First-principles data

When Ti₂Zr in Cmcm is calculated with r2SCAN, the average QTAIM atomic volume of Zr is 23.0 Å3 and the average QTAIM atomic volume of Ti is 17.6 Å3.
When In₃SeBr₇ in P3m1 is calculated with r2SCAN+rVV10, the average QTAIM atomic volume of In is 15.6 Å3, the average QTAIM atomic volume of Se is 32.5 Å3 and the average QTAIM atomic volume of Br is 35.3 Å3.
We ran r2SCAN on Fe₄Ta in I4/m and found that its average QTAIM atomic volume of Ta is 14.3 Å3 and its average QTAIM atomic volume of Fe is 12.4 Å3.
When RuCu₃S₄ in I4̄2m is calculated with r2SCAN, the average QTAIM atomic volume of Cu is 12.9 Å3, the average QTAIM atomic volume of Ru is 16.7 Å3 and the average QTAIM atomic volume of S is 21.3 Å3.
When CuYTe₂ in P3m1 is calculated with r2SCAN+rVV10, the average QTAIM atomic volume of Y is 16.3 Å3, the average QTAIM atomic volume of Cu is 16.2 Å3 and the average QTAIM atomic volume of Te is 39.2 Å3.
When La3Ag3Zn8 in Immm is calculated with r2SCAN, the average QTAIM atomic volume of La is 22.8 Å3, the average QTAIM atomic volume of Ag is 21.4 Å3 and the average QTAIM atomic volume of Zn is 18.2 Å3.
We ran r2SCAN on Al₃Ta₄Zr₂C₃ in C2/c and found that its average QTAIM atomic volume of Zr is 14.7 Å3, its average QTAIM atomic volume of Ta is 15.3 Å3, its average QTAIM atomic volume of Al is 18.5 Å3 and its average QTAIM atomic volume of C is 11.7 Å3.
When CdBa₂Si₂O₇ in P4̄2₁m is calculated with r2SCAN, the average QTAIM atomic volume of Ba is 25.0 Å3, the average QTAIM atomic volume of Cd is 17.8 Å3, the average QTAIM atomic volume of Si is 2.9 Å3 and the average QTAIM atomic volume of O is 17.1 Å3.
We ran r2SCAN on Al₂NaRbSi₂ in P4mm and found that its average QTAIM atomic volume of Rb is 31.9 Å3, its average QTAIM atomic volume of Na is 11.9 Å3, its average QTAIM atomic volume of Al is 8.9 Å3 and its average QTAIM atomic volume of Si is 44.6 Å3.
When PdMgTe in F4̄3m is calculated with r2SCAN, the average QTAIM atomic volume of Mg is 6.5 Å3, the average QTAIM atomic volume of Pd is 24.6 Å3 and the average QTAIM atomic volume of Te is 33.3 Å3.
We ran r2SCAN on Co₆HfP₄ in P6̄m2 and found that its average QTAIM atomic volume of Hf is 12.2 Å3, its average QTAIM atomic volume of Co is 9.9 Å3 and its average QTAIM atomic volume of P is 13.3 Å3.
We ran r2SCAN+U+rVV10 on PbCu₆O₈Se₂Cl₅ in C2/m and found that its average QTAIM atomic volume of Pb is 24.1 Å3, its average QTAIM atomic volume of Cu is 11.9 Å3, its average QTAIM atomic volume of Se is 15.6 Å3, its average QTAIM atomic volume of Cl is 28.5 Å3 and its average QTAIM atomic volume of O is 12.8 Å3.
We ran r2SCAN on Ga₂Pt₄HfY in P6̄m2 and found that its average QTAIM atomic volume of Y is 14.1 Å3, its average QTAIM atomic volume of Hf is 13.2 Å3, its average QTAIM atomic volume of Pt is 22.2 Å3 and its average QTAIM atomic volume of Ga is 13.4 Å3.
We ran r2SCAN on RaBi₆O₂₀P₄ in P1̄ and found that its average QTAIM atomic volume of Ra is 25.1 Å3, its average QTAIM atomic volume of Bi is 18.4 Å3, its average QTAIM atomic volume of P is 2.8 Å3 and its average QTAIM atomic volume of O is 14.7 Å3.
We ran r2SCAN on SrMg8Zn4 in I4/mmm and found that its average QTAIM atomic volume of Sr is 21.2 Å3, its average QTAIM atomic volume of Mg is 10.9 Å3 and its average QTAIM atomic volume of Zn is 38.4 Å3.
When NpCo₂Rb₂S₄ in C2/m is calculated with r2SCAN, the average QTAIM atomic volume of Rb is 27.2 Å3, the average QTAIM atomic volume of Co is 13.0 Å3, the average QTAIM atomic volume of Np is 19.9 Å3 and the average QTAIM atomic volume of S is 28.6 Å3.
When Bi₃PdBa in Pmn2₁ is calculated with r2SCAN+rVV10, the average QTAIM atomic volume of Ba is 27.7 Å3, the average QTAIM atomic volume of Pd is 23.2 Å3 and the average QTAIM atomic volume of Bi is 34.2 Å3.
When Li₄NiMn₃P₄O₁₆ in Pm is calculated with r2SCAN+U, the average QTAIM atomic volume of Li is 3.1 Å3, the average QTAIM atomic volume of Ni is 9.5 Å3, the average QTAIM atomic volume of Mn is 10.3 Å3, the average QTAIM atomic volume of P is 2.8 Å3 and the average QTAIM atomic volume of O is 14.4 Å3.
When K2CuAuBr6 in I4/mmm is calculated with r2SCAN+rVV10, the average QTAIM atomic volume of K is 24.5 Å3, the average QTAIM atomic volume of Cu is 12.2 Å3, the average QTAIM atomic volume of Au is 19.9 Å3 and the average QTAIM atomic volume of Br is 35.8 Å3.
When Ag₆Si₂O₇ in P2/c is calculated with r2SCAN, the average QTAIM atomic volume of Ag is 17.6 Å3, the average QTAIM atomic volume of Si is 2.8 Å3 and the average QTAIM atomic volume of O is 12.9 Å3.
We ran r2SCAN+U on Cr₂Sr₂O₇ in C2/m and found that its average QTAIM atomic volume of Sr is 18.1 Å3, its average QTAIM atomic volume of Cr is 7.8 Å3 and its average QTAIM atomic volume of O is 18.0 Å3.
When Na3Mg2MoO6 in C2/m is calculated with r2SCAN+U, the average QTAIM atomic volume of Na is 7.7 Å3, the average QTAIM atomic volume of Mg is 4.6 Å3, the average QTAIM atomic volume of Mo is 9.4 Å3 and the average QTAIM atomic volume of O is 14.7 Å3.
We ran r2SCAN on CuBaLiAs₂ in I4̄m2 and found that its average QTAIM atomic volume of Li is 3.5 Å3, its average QTAIM atomic volume of Ba is 25.5 Å3, its average QTAIM atomic volume of Cu is 16.2 Å3 and its average QTAIM atomic volume of As is 29.0 Å3.
We ran r2SCAN on Pd₆Ge₂Sb in P6̄2m and found that its average QTAIM atomic volume of Pd is 16.4 Å3, its average QTAIM atomic volume of Ge is 14.0 Å3 and its average QTAIM atomic volume of Sb is 16.5 Å3.